| formula | symmetry | method | result |
|---|---|---|---|
| AlTl2NaBr6 | P-3m1, no. 164 | r²SCAN+rVV10 | average Na Bader charge 0.86 e; average Tl Bader charge 0.74 e; average Al Bader charge 2.35 e; average Br Bader charge -0.78 e |
| Fe7Ba2O18 | P-1, no. 2 | r²SCAN+U | average Ba Bader charge 1.69 e; average Fe Bader charge 1.98 e; average O Bader charge -0.96 e |
| SnIn2Pd3Sc3 | Amm2, no. 38 | DFT-r2SCAN | average Sc Bader charge 1.58 e; average Pd Bader charge -1.35 e; average In Bader charge -0.21 e; average Sn Bader charge -0.25 e |
| VNaCs2S4 | P2_1/m, no. 11 | r²SCAN+rVV10 | average Cs Bader charge 0.82 e; average Na Bader charge 0.86 e; average V Bader charge 1.63 e; average S Bader charge -1.03 e |
| N2H8SnP4O13 | P-1, no. 2 | r²SCAN+rVV10 | average N Bader charge -1.17 e; average H Bader charge 0.51 e; average Sn Bader charge 2.73 e; average P Bader charge 3.87 e; average O Bader charge -1.53 e |
| Ga2Cu15Sr2 | R-3m, no. 166 | DFT-r2SCAN | average Sr Bader charge 1.35 e; average Cu Bader charge -0.19 e; average Ga Bader charge 0.10 e |
| Zn4AuAg | F-43m, no. 216 | DFT-r2SCAN | average Ag Bader charge -0.01 e; average Au Bader charge -0.63 e; average Zn Bader charge 0.16 e |
| AuPt8Ca3 | R3m, no. 160 | DFT-r2SCAN | average Ca Bader charge 1.44 e; average Pt Bader charge -0.51 e; average Au Bader charge -0.19 e |
| TaRhCrO6 | P4_2nm, no. 102 | r²SCAN+U | average Cr Bader charge 1.98 e; average Rh Bader charge 1.64 e; average Ta Bader charge 3.04 e; average O Bader charge -1.11 e |
| ScFe4As12 | Im-3 | DFT-r2SCAN | average Sc Bader charge 1.64 e; average Fe Bader charge 0.26 e; average As Bader charge -0.22 e |
| Pd2MgLaSi2 | P-3m1, no. 164 | DFT-r2SCAN | average La Bader charge 1.57 e; average Mg Bader charge 1.62 e; average Pd Bader charge -1.21 e; average Si Bader charge -0.38 e |
| Ga4Rh3MgLa2 | P-4m2, no. 115 | DFT-r2SCAN | average La Bader charge 1.53 e; average Mg Bader charge 1.51 e; average Rh Bader charge -1.24 e; average Ga Bader charge -0.21 e |
| SnInPd2Ba | P4/nmm, no. 129 | DFT-r2SCAN | average Ba Bader charge 1.29 e; average Pd Bader charge -0.86 e; average In Bader charge 0.27 e; average Sn Bader charge 0.16 e |
| Zn4Ag3Ti | P4/mmm, no. 123 | DFT-r2SCAN | average Ti Bader charge 1.04 e; average Ag Bader charge -0.27 e; average Zn Bader charge -0.06 e |
| cubic perovskite PdEuH3 | - | DFT-r2SCAN | average Eu Bader charge 1.43 e; average Pd Bader charge -0.34 e; average H Bader charge -0.37 e |
| Na4Rh3IrS8 | R-3m | DFT-r2SCAN | average Na Bader charge 0.86 e; average Rh Bader charge 0.61 e; average Ir Bader charge 0.60 e; average S Bader charge -0.73 e |
| anti-CdI2-type dititanium monoxide | - | DFT-r2SCAN | average Ti Bader charge 0.73 e; average O Bader charge -1.46 e |
| V4Am3SrO16 | P-4m2, no. 115 | DFT-r2SCAN | average Sr Bader charge 1.65 e; average Am Bader charge 2.35 e; average V Bader charge 2.26 e; average O Bader charge -1.11 e |
| ordered LaMg0.2Zn0.8 | P4/mmm, no. 123 | DFT-r2SCAN | average La Bader charge 1.02 e; average Mg Bader charge -0.46 e; average Zn Bader charge -1.16 e |
| C17H14N2O4 | P-1, no. 2 | r²SCAN+rVV10 | average C Bader charge 0.24 e; average H Bader charge 0.17 e; average O Bader charge -1.10 e; average N Bader charge -1.02 e |
| NpHgAg2O6 | P-1, no. 2 | DFT-r2SCAN | average Ag Bader charge 0.91 e; average Hg Bader charge 1.01 e; average Np Bader charge 2.90 e; average O Bader charge -0.95 e |
| Sn2Ni2Th | P4/nmm, no. 129 | DFT-r2SCAN | average Th Bader charge 1.75 e; average Ni Bader charge -0.68 e; average Sn Bader charge -0.19 e |
| Ca2Mn2O7 | P-1 | r²SCAN+U | average Ca Bader charge 1.65 e; average Mn Bader charge 2.01 e; average O Bader charge -1.05 e |
| TaW2 | C2/m | DFT-r2SCAN | average Ta Bader charge 0.59 e; average W Bader charge -0.30 e |
| Zn4Pd15Sb | P4/mmm, no. 123 | DFT-r2SCAN | average Pd Bader charge -0.20 e; average Zn Bader charge 0.57 e; average Sb Bader charge 0.70 e |
| Cu3SeS2 | Cmcm, no. 63 | DFT-r2SCAN | average Cu Bader charge 0.50 e; average Se Bader charge -0.64 e; average S Bader charge -0.44 e |
| ordered In0.2Ga0.6Al0.2 | C2/m, no. 12 | DFT-r2SCAN | average In Bader charge 0.19 e; average Ga Bader charge -0.34 e; average Al Bader charge 0.83 e |
| Pt3SrSi2 | P6_3/mmc, no. 194 | DFT-r2SCAN | average Sr Bader charge 1.45 e; average Pt Bader charge -1.15 e; average Si Bader charge 1.00 e |
| W2Tl2O7 | P2_1/c, no. 14 | DFT-r2SCAN | average Tl Bader charge 0.84 e; average W Bader charge 3.09 e; average O Bader charge -1.12 e |
| Cs3AlSb2 | Ibam | r²SCAN+rVV10 | average Cs Bader charge 0.68 e; average Al Bader charge 1.53 e; average Sb Bader charge -1.79 e |
| SrSb2Te4 | Cmcm, no. 63 | r²SCAN+rVV10 | average Sr Bader charge 1.48 e; average Sb Bader charge 0.70 e; average Te Bader charge -0.72 e |
| Cs2Sn2Se3 | P-1 | r²SCAN+rVV10 | average Cs Bader charge 0.79 e; average Sn Bader charge 0.77 e; average Se Bader charge -1.04 e |